Simulation summary

r²SCAN+rVV10 predicts that Ta4MoSe10 [Cm, no. 8] has a single-crystal elastic constant C44 of 32.2 GPa, a single-crystal elastic constant C55 of 49.7 GPa, a single-crystal elastic constant C66 of 41.5 GPa, a single-crystal elastic constant C15 of -31.9 GPa, a single-crystal elastic constant C25 of -18.4 GPa and a single-crystal elastic constant C35 of -30.4 GPa.

r2SCAN meta-GGA gives Sr3Au2Sn2 [C2/m, no. 12] a single-crystal elastic constant C11 of 72.1 GPa, a single-crystal elastic constant C12 of 30.4 GPa, a single-crystal elastic constant C13 of 28.7 GPa, a single-crystal elastic constant C22 of 65.1 GPa, a single-crystal elastic constant C23 of 31.1 GPa and a single-crystal elastic constant C33 of 71.4 GPa.

r²SCAN+rVV10 predicts that BaRh2F12 [P-1, no. 2] has a single-crystal elastic constant C24 of 3.5 GPa, a single-crystal elastic constant C25 of -2.1 GPa, a single-crystal elastic constant C26 of -3.4 GPa, a single-crystal elastic constant C34 of -5.6 GPa, a single-crystal elastic constant C35 of 3.2 GPa and a single-crystal elastic constant C36 of 4.5 GPa.

r2SCAN meta-GGA gives SrZn(CO3)2 [R-3, no. 148] a single-crystal elastic constant C15 of -15.6 GPa.

r2SCAN meta-GGA gives K2LiInMo3O12 [P21] a single-crystal elastic constant C11 of 84.6 GPa, a single-crystal elastic constant C12 of 25.4 GPa, a single-crystal elastic constant C13 of 22.9 GPa, a single-crystal elastic constant C22 of 52.4 GPa, a single-crystal elastic constant C23 of 31.1 GPa and a single-crystal elastic constant C33 of 73.2 GPa.

r2SCAN meta-GGA predicts that Sr2PtAgIn4 [Amm2, no. 38] has a single-crystal elastic constant C44 of 22.1 GPa, a single-crystal elastic constant C55 of 22.5 GPa and a single-crystal elastic constant C66 of 48.7 GPa.

r2SCAN meta-GGA predicts that SrCuRuO6 [C2, no. 5] has a single-crystal elastic constant C11 of 163 GPa, a single-crystal elastic constant C12 of 74.8 GPa, a single-crystal elastic constant C13 of 60.8 GPa, a single-crystal elastic constant C22 of 171 GPa, a single-crystal elastic constant C23 of 52.3 GPa and a single-crystal elastic constant C33 of 98.8 GPa.

r2SCAN meta-GGA predicts that Zn3Al24O40 [Cm] has a single-crystal elastic constant C44 of 78.3 GPa, a single-crystal elastic constant C55 of 75.6 GPa, a single-crystal elastic constant C66 of 128 GPa, a single-crystal elastic constant C15 of 29.9 GPa, a single-crystal elastic constant C25 of -30.7 GPa and a single-crystal elastic constant C35 of -4.2 GPa.

r2SCAN meta-GGA gives Ag6InSb [Pmm2, no. 25] a single-crystal elastic constant C11 of 135 GPa, a single-crystal elastic constant C12 of 71.0 GPa, a single-crystal elastic constant C13 of 72.9 GPa, a single-crystal elastic constant C22 of 117 GPa, a single-crystal elastic constant C23 of 74.1 GPa and a single-crystal elastic constant C33 of 109 GPa.

r2SCAN meta-GGA gives TaNb3Ga2C2 [P3m1, no. 156] a single-crystal elastic constant C11 of 329 GPa, a single-crystal elastic constant C12 of 96.0 GPa, a single-crystal elastic constant C13 of 148 GPa, a single-crystal elastic constant C33 of 302 GPa, a single-crystal elastic constant C44 of 144 GPa and a single-crystal elastic constant C14 of 0.0 GPa.

r2SCAN meta-GGA predicts that Sc5Zr3 [Pmn21, no. 31] has a single-crystal elastic constant C44 of 36.1 GPa, a single-crystal elastic constant C55 of 34.3 GPa and a single-crystal elastic constant C66 of 36.0 GPa.

r²SCAN+rVV10 gives CuIn5Se8 [C2, no. 5] a single-crystal elastic constant C46 of 0.1 GPa.

r2SCAN meta-GGA gives HfMn2 [P63/mmc, no. 194] a single-crystal elastic constant C11 of 217 GPa, a single-crystal elastic constant C12 of 32.8 GPa, a single-crystal elastic constant C13 of 28.3 GPa, a single-crystal elastic constant C33 of 224 GPa and a single-crystal elastic constant C44 of 86.5 GPa.

r2SCAN meta-GGA predicts that MgRh2IrO6 [R3, no. 146] has a single-crystal elastic constant C11 of 337 GPa, a single-crystal elastic constant C12 of 169 GPa, a single-crystal elastic constant C13 of 177 GPa, a single-crystal elastic constant C33 of 261 GPa, a single-crystal elastic constant C44 of 129 GPa and a single-crystal elastic constant C14 of -10.4 GPa.

r2SCAN meta-GGA gives alpha-BaAl2Ge2 a single-crystal elastic constant C44 of 36.5 GPa, a single-crystal elastic constant C55 of 36.3 GPa and a single-crystal elastic constant C66 of 44.8 GPa.

r2SCAN meta-GGA predicts that Sc2MgRh4In [R-3m, no. 166] has a single-crystal elastic constant C11 of 248 GPa, a single-crystal elastic constant C12 of 105 GPa, a single-crystal elastic constant C13 of 102 GPa, a single-crystal elastic constant C33 of 252 GPa, a single-crystal elastic constant C44 of 70.1 GPa and a single-crystal elastic constant C14 of -2.8 GPa.